Computed values

Q: What does r²SCAN give for Ti₂Co₃Ni [R-3m]?
A: The mean Bader charge (Ti) is 1.34 e, the mean Bader charge (Co) is -0.61 e and the mean Bader charge (Ni) is -0.83 e.

Task: estimate the r²SCAN result for Ni₅GaB [P4/mmm].
Answer: electrons per atom (filled shells, Ni 3d) 8.8, band centre from the Fermi level (filled shells, Ni 3d) -1.98 eV, electrons per atom (filled shells, Ga 4s) 1.3, band centre from the Fermi level (filled shells, Ga 4s) -7.69 eV, electrons per atom (filled shells, Ga 4p) 2.6 and band centre from the Fermi level (filled shells, Ga 4p) -4.21 eV

Q: What does r²SCAN give for ErNiGa [Pnma]?
A: The permittivity at 633 nm (ε1) is -2.8 and the permittivity at 633 nm (ε2) is 19.

Task: estimate the r²SCAN result for Sc₃RhB₇ [Cmcm].
Answer: mean Bader basin volume (Sc) 9.9 Å³, mean Bader basin volume (Rh) 13.7 Å³ and mean Bader basin volume (B) 9.8 Å³

Task: estimate the r2SCAN+rVV10 result for Ba8As5S [I-4].
Answer: shear modulus 18.4 GPa, Young's modulus 46.8 GPa, Poisson ratio 0.28, density 5.21 g/cm³, hydrostatic bulk modulus 34.9 GPa and universal anisotropy index 0.42

Q: What does r²SCAN give for La₂Au₄ZnBi [P-3m1]?
A: The electrons per atom (filled shells, Zn 3d) is 10, the band centre from the Fermi level (filled shells, Zn 3d) is -7.39 eV, the electrons per atom (filled shells, Bi 6s) is 1.8, the band centre from the Fermi level (filled shells, Bi 6s) is -10.90 eV, the electrons per atom (filled shells, Bi 6p) is 3.7 and the band centre from the Fermi level (filled shells, Bi 6p) is -2.65 eV.

Q: What does r²SCAN give for tin-119 Mössbauer spectra of NbRuSn [P-62m]?
A: The isomer shift against CaSnO3 or SnO2 (Sn) is 1.44 mm/s, the quadrupole splitting (Sn) is -1.20 mm/s, the field gradient Vzz (Sn) is 14.3 ×10²¹ V/m² and the field gradient's asymmetry (Sn) is 0.20.

Task: estimate the r2SCAN+rVV10 result for Ba₃Ta₂Se₈ [P2].
Answer: mean Bader charge (Ba) 1.50 e, mean Bader charge (Ta) 1.91 e and mean Bader charge (Se) -1.04 e

Task: estimate the r²SCAN result for LaFe2AsN [Cmcm].
Answer: field gradient Vzz (La) 8.01 ×10²¹ V/m², field gradient's asymmetry (La) 0.01, quadrupole coupling size (La) 39.9 MHz, highest NQR line (La) 8.55 MHz, field gradient Vzz (Fe) 1.49 ×10²¹ V/m² and field gradient's asymmetry (Fe) 0.86

Q: What does r2SCAN+rVV10 give for PtHBr [Ama2]?
A: The nearest neighbours (Pt–H) is 1.68 Å and the nearest neighbours (Pt–Br) is 2.50 Å.

Task: estimate the r²SCAN result for SrRhPF [P4/nmm].
Answer: states at the Fermi level per eV per atom of its element (Sr 4d) 0.15, states at the Fermi level per eV per atom of its element (Rh 4d) 0.60, states at the Fermi level per eV per atom of its element (P 3p) 0.38 and states at the Fermi level per eV per atom of its element (F 2p) 0.009

Q: What does r²SCAN give for CaCoGa₂ [Cmcm]?
A: The field gradient Vzz (Ca) is -2.70 ×10²¹ V/m², the field gradient's asymmetry (Ca) is 0.77, the quadrupole coupling size (Ca) is 2.66 MHz, the highest NQR line (Ca) is 0.533 MHz, the field gradient Vzz (Co) is 2.23 ×10²¹ V/m² and the field gradient's asymmetry (Co) is 0.68.

Task: estimate the r²SCAN result for Ti₂CoPt [P2/m].
Answer: mean Bader basin volume (Ti) 9.8 Å³, mean Bader basin volume (Co) 16.7 Å³ and mean Bader basin volume (Pt) 21.4 Å³

Task: estimate the r2SCAN+rVV10 result for C12H11BrN2O2S [P-1].
Answer: electron mass (at 15° from c) 4.1 m_e, electron mass (normal to the bc plane) 16 m_e and electron mass (at 15° from the normal to the ac plane) 20 m_e

Task: estimate the r2SCAN+rVV10 result for Ba2AgAuSb2 [P-6m2].
Answer: sunlight absorbed by an opaque piece 58 %, daylight through a 10 nm film 22 %, width of hyperbolic range 0.00 eV and mean interband ε2 from 800 to 2500 nm 5.1

Task: estimate the r²SCAN result for ordered MnAs₀.₅P₀.₅ [Pmma].
Answer: absorption of a small sphere in water (400 to 700 nm) 22 μm²/μm³ and absorption of a small sphere in water (700 to 1350 nm) 6.1 μm²/μm³

Task: estimate the r2SCAN+rVV10 result for C34H44 [P-1].
Answer: electron density of states mass 5.3 m_e, effective density of conduction states at 300 K 3.1e+20 per cm³, distance to the next conduction band 1.39 eV, hole mass 18 m_e, hole density of states mass 7.4 m_e and effective density of valence states at 300 K 5.1e+20 per cm³

Task: estimate the r2SCAN+rVV10 result for KTl₂IrBr₈ [P2/m].
Answer: absorption of a small sphere in water (400 to 700 nm) 8.6 μm²/μm³ and absorption of a small sphere in water (700 to 1350 nm) 5.3 μm²/μm³

Q: What does r2SCAN+rVV10 give for BaAs₂ [P2₁/c]?
A: The energy of formation is -1.0 eV/atom.

Task: estimate the r2SCAN+rVV10 result for K₅AgO₂S [P4/mmm].
Answer: mean electron mass 1.30 m_e

Task: estimate the r²SCAN result for iron-57 Mössbauer spectra of Na₃FeH₇ [P4₂/mnm].
Answer: isomer shift against α-iron (Fe) -0.10 mm/s, quadrupole splitting (Fe) -1.17 mm/s, field gradient Vzz (Fe) -6.97 ×10²¹ V/m² and field gradient's asymmetry (Fe) 0.23

Q: What does r²SCAN give for Ba2AuGe3 [Fmmm]?
A: The calculated band gap with spin-orbit coupling is 0.00 eV.

Task: estimate the r²SCAN result for Ba2HoNbO6 [Fm-3m] (remark: 4f levels left out).
Answer: energy above hull 0.0 meV/atom and density 6.95 g/cm³

Q: What does r²SCAN give for CsTbP₄O₁₂ [P2₁]?
A: The electron density of states mass is 0.55 m_e, the effective density of conduction states at 300 K is 1e+19 per cm³, the distance to the next conduction band is 0.92 eV, the hole mass is 13 m_e, the hole density of states mass is 18 m_e and the effective density of valence states at 300 K is 2e+21 per cm³.

Q: What does r²SCAN give for Y₆Mg₂₃As [Fm-3m]?
A: The mean Bader charge (Y) is 1.37 e, the mean Bader charge (Mg) is -0.26 e and the mean Bader charge (As) is -2.18 e.

Task: estimate the r²SCAN result for Mg₆In₅Bi [Immm].
Answer: states at Fermi level with spin-orbit coupling 0.36 per eV per atom

Q: What does r²SCAN give for EuReN3 [C2/c]?
A: The distance to the next valence band of its spin is 0.00 eV.

Task: estimate the r²SCAN result for La2Co [R-3m].
Answer: interband ε2 (3 eV) 15 and interband ε2 (5 eV) 3.4

Q: What does r2SCAN+U shifted to the HSE06 gap give for RbCo(SO4)2 [C2/m]?
A: The calculated onset above band gap is 0.09 eV, the onset of direct absorption at 10 per μm is 2.75 eV, the direct absorption at 589 nm is 0.00 per μm and the efficiency of an ideal solar cell 0.5 μm thick by direct absorption is 10.7 %.

Task: estimate the HSE result for BaCa₂RhO₅ [Immm].
Answer: sizes of the largest moments within atomic spheres (Rh) 0.51 μB and sizes of the largest moments within atomic spheres (O) 0.26 μB

Task: estimate the r2SCAN+rVV10 result for PuI₄ [P-1].
Answer: mean electron mass 23.00 m_e

Q: What does r²SCAN give for La₄Ir₃Ga₁₆ [P4/mmm]?
A: The reflectance (450 nm) is 52 %, the reflectance (550 nm) is 57 %, the reflectance (633 nm) is 58 % and the reflectance (650 nm) is 59 %.